- Ru2Ge3 (P-4c2), -0.75% biaxial strain in the (001) plane: DFT (LDA) direction-averaged hole mass m$_h$ (harmonic mean) 0.260 m0, strain energy 2.011 meV per atom, mean in-plane stress σ$_∥$ (positive = tensile) -2.696 GPa